First-principles data

strontium zirconate [R3c] by HSE06+BSE -> real part of the complex refractive index at 589 nm with excitonic effects 2.182
AlB2N3 [P3m1], +2% biaxial strain in the (11-20) plane by G0W0+BSE -> real part of the complex refractive index at 589 nm with excitonic effects 2.215
PbTa2O6 [P4/mmm], +2.25% uniaxial strain along [001], other dimensions held by HSE06+BSE -> real part of the complex refractive index at 589 nm with excitonic effects 2.515
HfSnO4 [C2/c], +0.75% biaxial strain in the (100) plane by HSE06+BSE -> real part of the complex refractive index at 589 nm with excitonic effects 2.203
BTe [P-3m1] by G0W0+BSE -> real part of the complex refractive index at 589 nm with excitonic effects 3.207
Zn2GaAl3O8 [R-3m], +1.2% biaxial strain in the (0001) plane by HSE06+BSE -> real part of the complex refractive index at 589 nm with excitonic effects 1.891
wurtzite magnesium selenide, +1.5% biaxial strain in the (11-20) plane by HSE06+BSE -> real part of the complex refractive index at 589 nm with excitonic effects 2.447 [expt.: unstrained MgSe (halite type, Fm-3m): refractive index = 2.48 (at 589 nm)]
MgInBr2Cl [P4/mmm], +3% uniaxial strain along [110], other dimensions held by HSE06+BSE -> real part of the complex refractive index at 589 nm with excitonic effects 2.407
pyrochlore lutetium titanate by HSE06+BSE -> real part of the complex refractive index at 589 nm with excitonic effects 2.429
HP1-silicon disulfide [P2_1/c], at 4 GPa by HSE06+BSE -> real part of the complex refractive index at 589 nm with excitonic effects 2.459
LuAP [R3c] by HSE06+BSE -> real part of the complex refractive index at 589 nm with excitonic effects 2.053 [expt.: LuAlO3 (Pnma): refractive index = 1.94 (298 K, Ce-activated)]
calcium stannate [Imma] by HSE06+BSE -> real part of the complex refractive index at 589 nm with excitonic effects 2.026
zirconium germanate [I4_1/a], +4.5% biaxial strain in the (001) plane, other dimensions held by HSE06+BSE -> real part of the complex refractive index at 589 nm with excitonic effects 2.254
sodium gallate [R3m] by HSE06+BSE -> real part of the complex refractive index at 589 nm with excitonic effects 1.963
SrO [P63/mmc] by HSE06+BSE -> real part of the complex refractive index at 589 nm with excitonic effects 1.986 [expt.: SrO (Fm-3m): refractive index = 1.871 (at 589 nm)]
chalcopyrite BeGeN2 by HSE06+BSE -> real part of the complex refractive index at 589 nm with excitonic effects 2.332
LiInO2 [I-42d] by HSE06+BSE -> real part of the complex refractive index at 589 nm with excitonic effects 2.240
YAlO3 [R-3c], +2.4% biaxial strain in the (0001) plane by HSE06+BSE -> real part of the complex refractive index at 589 nm with excitonic effects 2.087 [expt.: unstrained YAlO3 (orthorhombic, Pnma): refractive index = 1.938 (single crystal, at 589 nm, birefringent)]
magnesium aluminate spinel by HSE06+BSE -> real part of the complex refractive index at 589 nm with excitonic effects 1.777 [expt.: refractive index = 1.72 (mean index)]
In2GaAlO6 [P-6m2], at 10 GPa by HSE06+BSE -> real part of the complex refractive index at 589 nm with excitonic effects 1.944
GeSi3O8 [C2/m] by HSE06+BSE -> real part of the complex refractive index at 589 nm with excitonic effects 1.829
NaBaOH [P4/nmm] by HSE06+BSE -> real part of the complex refractive index at 589 nm with excitonic effects 2.130
RbCaBr3 [Pm-3m] by G0W0+BSE -> real part of the complex refractive index at 589 nm with excitonic effects 1.744
MgS [P42/mnm], +1% biaxial strain in the (110) plane by HSE06+BSE -> real part of the complex refractive index at 589 nm with excitonic effects 2.239 [expt.: unstrained MgS (B1, Fm-3m): refractive index = 2.271 (at 589 nm)]